DFT results

Q: What does r²SCAN give for a Be–Si defect pair (Be(B)–Si(B)) in zinc-blende boron nitride (charge 0, Cs symmetry)?
A: The average distance between the defect Si atom and 4 neighboring N atoms is 1.677 Å, the average distance between the defect Be atom and 4 neighboring N atoms is 1.645 Å and the total spin moment m_spin is 0 μB.